Calculated properties

With r2SCAN, we obtain for a 2D sheet of PtZrTiS6 (with the lattice vectors of HfZrTiS6) a calculated direct band gap of 1.538 eV. With RPBE, we obtain for tetragonal HfZrO4 (I41/amd) a calculated direct band gap of 3.539 eV.